crystal, symmetry, case, functional, remark, result
diamond-cubic Ge, Fd-3m, "fluorine in an interstitial position next to oxygen in an interstitial position, at the measured lattice, charge +1, atom: Ge with 1 O at 1.78 Å, 1 F at 1.88 Å and 2 Ge at 2.41 Å, 1.8 Å from the defect", r2SCAN ΔSCF, such values missed their lab check; one k-point can split like atoms by about 0.3 eV, Ge 2p initial-state CLS vs. defect-free bulk 0.83 eV; final-state relaxation contribution to the Ge 2p BE shift from the perfect-lattice value 0.48 eV
"the aqueous conversion of [Ni(C3H2O4)(OH)(H2O)3]⁻ (octahedral, triplet, ligand bound by 2 carboxyl O) to [Ni(C3H2O4)(OH)(H2O)4]⁻ (octahedral, triplet, ligand bound by 1 carboxyl O)", -, "balanced by liquid water; ligand, in any protonation state: malonate", ωB97M-V/SMD//B3LYP-D4 with no outer waters, not checked against measurements, Gibbs energy change under standard-state conditions at 25 °C 12.7 kJ mol⁻¹
"silicon (110) surface, fully hydrogen-terminated with one H per top Si atom, after adsorbing 0.8 HCl per nm²", -, "periodic surface cell, 1.25 nm² in area", r2SCAN+rVV10, "a rebuilt layer, which a real surface needn't reach", mean net atomic charge (Bader) of added H with 1 Si neighbors -0.68 e; mean H-Si bond length for added H bonded to 1 Si 1.490 angstrom
clean TiN(100), -, "tricarbonyl(2,3-dimethylbutadiene)ruthenium adsorbed on a full inhibitor layer of bis(dimethylamino)dimethylsilane (bound by SiMe2(NMe2)2 → SiC4H12N* + C2H6N*; 1.1 per nm²), 1.78 nm² of surface per supercell", r2SCAN+rVV10, -, closest approach of the molecule's O to any surface Ti atom 2.27 angstrom; closest approach of the molecule's C to any surface Ti atom 2.18 angstrom; height of the precursor Ru atom above the topmost heavy atom of the undisturbed layer 0.6 angstrom; net molecular charge in the adsorbed state (Bader partitioning) -1.26 e
diffusion of the Co self-interstitial along the coincidence interface of Si-terminated CoSi2(111) with N-terminated wurtzite AlN(000-1), -, "matched at 9:13 surface cells, rotated by 13.9°, AlN strained by 0.7% and 0.7%", r²SCAN, this method missed its lab check; an idealized interface, point-defect segregation energy from bulk CoSi2 (negative if exothermic) 0.20 eV
"Al(CH3CH(CH2)CH3)(Cp)_ads → Al(Cp)_ads + CH3CH(CH2)CH3_ads on RhAl(110) (Al/Rh termination, Cp = cyclopentadienyl)", -, -, optB88-vdW//rev-vdW-DF2, this method puts whole depositions too far uphill, reaction energy with each species adsorbed separately 0.04 eV
gas-phase reaction RhI3 → RhI2 + I, -, -, ωB97M(2)//PBE0-D3(BJ), not checked against measurements; a ground state's spin is unsure, enthalpy of reaction at 298 K 195.8 kJ mol⁻¹
perovskite SrTiO3:Hf (1 Hf_Ti per 4 f.u.), -, "(110)-oriented film under -2% biaxial strain, space group P1, pseudocubic setting with a ≤ b", PBEsol, not checked against measurements; for one orientation of the dopants, "unit-cell edge length a 3.925 angstrom; b 3.942 angstrom; c-axis length 3.863 angstrom; formula unit volume Vfu 59.73 Å3; ⟨B–X–B⟩ angle (B = octahedral cation, X = bridging anion) 164.4 °; maximum angular distortion of the unit cell from 90° 2.0 °"
reaction AsH2Br(g) + e⁻ → AsH2⁺(g) + Br(g) + 2e⁻, -, -, B2GP-PLYP-D3(BJ)//ωB97X-D3(BJ), not checked against measurements, thermochemical threshold Eth(0 K) 11.91 eV
ClF3 adsorbed on bare MgO(100), -, "coverage 0.71 per nm², intact", r2SCAN+rVV10, "not checked against measurements; at best metastable, as a reacted form is lower in r2SCAN+rVV10", adsorption energy (negative if bound) -1.93 eV
TaF⁻ + OH dissociation channel of gas-phase TaF(OH)⁻, -, -, ωB97M-V//ωB97X-D3(BJ), not checked against measurements; a ground state's spin is unsure, fragmentation energy at 0 K 5.89 eV
amorphous InGaZnO_x (In/Ga/Zn molar ratio 10/1/1), -, "O atom (bonded to 4 In; 3.67 Å from the defect) at interstitial H (charge +1; as a hydroxyl; nearest metals Ga at 2.4 Å, In at 2.6 Å, In at 2.9 Å, In at 3.1 Å and In at 3.3 Å)", HSE06 on r2SCAN geometries, such values missed their lab check; a learned potential made the glass; includes a lasting rearrangement of the glass, ¹⁷O C_Q -3.06 MHz
gas-phase reaction Pt(MeCp)Me3 + H2O → PtMe3(OH) + MeCpH, -, -, ωB97M(2)//PBE0-D3(BJ), not checked against measurements; the saddle lies below the separated products; the barrier from the reactants' complex may be much higher, "Δ‡H (one step, 298 K, from separated reactants) 103.8 kJ mol⁻¹"
gas-phase dissociative electron attachment e⁻ + Si(vinyl)Cl → SiCl⁻ + C2H3, -, -, PBE0-D3(BJ)//ωB97X-D3(BJ), not checked against measurements, thermochemical threshold Eth(0 K) 2.20 eV
LaTe3, Cmcm, "at the r2SCAN equilibrium geometry, lattice constants ordered a < c < b", r2SCAN+SOC, "without dispersion, so weakly bound layers or chains may lie too far apart", ballistic conductance per unit area across the (111) plane 0.377 ×10¹⁵ S/m²
"Cu (111), bare", -, "reaction Hf(NMe2)4 → C8H23HfN4* + H* (by C-H scission; Hf(NMe2)4 = tetrakis(dimethylamido)hafnium) at a full inhibitor layer of 1,2,4-triazole (bound by triazole → C2H2N3* + ½ H2; 5.4 per nm²), less one molecule per cell,, supercell area 1.48 nm², p_gas = 10 Pa", transition-state theory on r2SCAN+rVV10, "not checked against measurements; the inhibitors move aside, over an unknown barrier; with estimated vibrations", "Arrhenius activation energy for reaction from the adsorbed state (250 °C) 0.52 eV; log₁₀ of the Arrhenius prefactor for the surface reaction starting from the adsorbed state, in s⁻¹, at 250 °C 13.1; common logarithm of the forward reaction rate coefficient (per second, from the adsorbed state) at 250 °C 8.1; log10 of the rate constant of the reverse reaction in s⁻¹ at 250 °C 3.3; lg of the reactive collision probability at the surface at 250 °C -0.3"
β-Si3N4, -, "tin-for-silicon substitution, charge 0, atom: Si with 4 N at 1.69 to 1.74 Å, 3.1 Å from the defect", PBEsol ΔSCF on r2SCAN geometries, such values missed their lab check; the frozen core may make Si's shifts 10 to 20% too large, ΔEB(Si 2p) relative to the perfect crystal -0.16 eV
MoSi2, I4/mmm, "C11b phase, (100) equibiaxial tensile strain, relaxed along the plane normal", r²SCAN, not checked against measurements; in r2SCAN an instability sets in before the peak, ideal biaxial tensile strength σid (first peak in true stress) 31.8 GPa; biaxial engineering strain at peak stress 12 %; theoretical strength as a fraction of the biaxial elastic modulus 0.061
Pca2_1 HfO2 (100) slab in vacuum (6 cation layers), -, "c as the polar axis, adsorbate-free 1×2 supercell of area 51 Å² containing 2 Y_Hf and 1 V_O, dopants in the first cation layer from the surface", PBEsol on r2SCAN+rVV10 geometries, the same calculation in r2SCAN+rVV10 missed its lab check; the doped film is only metastable; the doped film is only metastable with the dopants in the middle, "E_seg (vs. film center, negative = favorable) -0.545 eV per Y"
gaseous GaMe3(OH2), -, name: aquatrimethylgallium, ωB97X-D3(BJ), -, largest ∠C–Ga–O 99 °
a-InGaZnO4 at a low density of 5.53 g/cm³, -, "O atom (bonded to 2 In, 1 Ga and 1 Zn at 1.85 to 2.24 Å), quenched, defect-free, sample ID 7", HSE06 on r2SCAN geometries, such values missed their lab check; a learned potential made the glass, ¹⁷O C_Q 3.63 MHz
parallel bilayer of boron phosphide on WS2 sliding from AbA Bc to AbA Ca stacking, -, "stacking listed bottom to top, anions in uppercase, layers strained to a common in-plane lattice constant", LDA, not checked against measurements; the LDA lacks long-range dispersion, interlayer binding energy (in AbA Bc stacking) 13.23 meV/Å²
aqueous-phase [Zn(C2H7NO)2(H2O)2]2+, -, "octahedral, singlet, ligand bound by 2 alcohol OH and 2 amine N, protonated at coordinated alcohol O ×2; ligand, in any protonation state: ethanolamine", B3LYP-D4/C-PCM with 12 explicit outer waters, -, dav(Zn–N_amine) 2.106 angstrom; mean bond length from Zn to the ligand's alcohol OH 2.284 Å; average Zn–OH₂ bond length 2.156 angstrom; no. of H-bonds donated to outer H₂O 7; count of accepted hydrogen bonds from outer-sphere water 4
isolated neutral Al–S diatomic system, -, "lowest electronic state found, head-on collision, vs. center-of-mass energy", scalar-relativistic CCSD(T), not checked against measurements, distance of closest approach at 1 eV 1.560 angstrom; distance of closest approach at 3 eV 1.502 angstrom; distance of closest approach at 10 eV 1.366 angstrom; distance of closest approach at 30 eV 1.156 angstrom; distance of closest approach at 100 eV 0.850 angstrom; distance of closest approach at 300 eV 0.612 angstrom
amorphous In-Ga-Zn oxide (In:Ga:Zn = 5:1:6), -, "O atom (bonded to 4 In; to 3 In without the defect; 2.58 Å from the defect) at an O vacancy holding one H (charge -1; as H on metal; the missing O was bonded to 2 In and 2 Zn; nearest metals Zn at 1.9 Å, In at 2.1 Å, In at 2.1 Å, Zn at 2.5 Å and In at 3.2 Å)", LAK on r2SCAN geometries, "such values missed their lab check; a learned potential made the glass; it may ionize in a larger cell; metals trap two of the electrons, and in HSE06 such forms are almost never as stable as charge +1", ¹⁷O C_Q 2.80 MHz
a-Al2O3 between two Mo(110) contacts (6.2 extra O/nm²), -, O atom (bonded to 2 Al at 1.75 to 1.83 Å and 1 Mo at 2.17 Å; bonded to the added Mo; 3.7 Å into the amorphous Al2O3 from the electrode's outer plane) at Mo on Al's site (1.9 Å into the amorphous Al2O3 from the electrode's outer plane) in a stack, LAK ΔSCF on r2SCAN geometries, "atoms' shifts narrowly missed their lab check; one small model of the interface; the stack has a lower, rebuilt form; includes a wider rearrangement of the stack; the shift's zero is unsure by a few tenths of an eV", O 1s CLS vs. the mean BE 3–5.5 Å from the metal in defect-free a-Al2O3 -1.38 eV
WO2Cl2 adsorbed on α-cristobalite SiO2(101) with 4.9 single silanols per nm², -, "coverage 0.61 per nm², intact", r2SCAN+rVV10, -, "substrate deformation energy E_def,sub 0.26 eV; E_def(adsorbate) 0.26 eV; ΔE_int of the deformed adsorbate and slab -1.41 eV; nonlocal correlation contribution to the adsorption energy (dispersion) -0.30 eV; zero-point vibrational energy difference upon adsorption 0.02 eV; highest harmonic vibrational frequency of the adsorbate 1037 cm-1"
O vacancy capturing one H in amorphous Ga-Zn-O (Ga:Zn = 2:1), -, "at EF = E_CBM, against ½O2 and ½H2", HSE06 (relaxed in HSE06), a learned potential made the glass; not checked against measurements, "root-mean-square deviation of the formation energy from its site average, charge +1 0.46 eV"
"HfCp2Me2 adsorbed on hydroxylated anatase TiO2(001), with 4.7 terminal OH per nm²", -, 0.78 intact molecules per nm², r2SCAN+rVV10, the real surface's reconstruction is left out, "total Bader charge summed over the adsorbate atoms, net of nuclear charge 0.04 e; adsorbate-induced shift of the vacuum level -0.07 eV"
amorphous InGaZnO_x (In/Ga/Zn molar ratio 1/1/2), -, "In atom (bonded to 6 O; 2.46 Å from the defect) at interstitial H (charge +1; as a hydroxyl; nearest metals In at 2.5 Å, Zn at 2.5 Å, Zn at 2.5 Å, Ga at 2.9 Å and In at 3.2 Å)", r²SCAN, "such values missed their lab check, which had only other elements; a learned potential made the glass", indium-115 quadrupolar coupling C_Q 259 MHz; ηQ 0.70
bare Pt(111), -, "reaction RuCp2 → Ru(C5H5)* + C5H5* (RuCp2 = bis(cyclopentadienyl)ruthenium), 1.07 nm² cell, gas at 10 Pa", transition-state theory on r2SCAN+rVV10, this method missed its lab check on sticking probabilities; a higher saddle may lie on the way; crowded by its periodic images; its electronic state is in doubt; the adsorbed molecule has a nearly broken bond, "Arrhenius activation energy for reaction from the adsorbed state (250 °C) 0.25 eV; log₁₀ of the Arrhenius prefactor for the surface reaction starting from the adsorbed state, in s⁻¹, at 250 °C 13.7; common logarithm of the forward reaction rate coefficient (per second, from the adsorbed state) at 250 °C 11.3"
gas-phase reaction RuF5 → RuF4 + F, -, -, a collision-limit estimate on CCSD(T)//PBE0-D3(BJ) with Lindemann falloff, not checked against measurements, "log10 of the upper-bound rate coefficient in s⁻¹ (300 °C, 100 Pa N2 buffer gas) -4.9"